DFT results

r2SCAN run on MoSb2O6 (space group P-1) finished: formation energy per atom = -1.73 eV per atom
r2SCAN run on TiPaO4Cl (space group C2/m) finished: conduction-band effective mass = 3.60 m_e
r2SCAN+U run on MnF3 (space group P21/c) finished: m_e* (DOS) = 1.6 m_e, effective density of states in the conduction band at 300 K = 5.3e+19 cm⁻³, energy separation to the next conduction band of the same spin = 0.04 eV, exchange splitting between the conduction band minima of the two spin channels = 2.53 eV, m_h = 4.4 m_e, hole density-of-states effective mass = 4.1 m_e
r2SCAN+U run on CuNd2Ge2O8 (space group Cm) finished: mean Bader charge on neodymium atoms = 2.28 e, mean Bader charge on copper atoms = 1.16 e, mean Bader charge on germanium atoms = 2.45 e, mean Bader charge on oxygen atoms = -1.33 e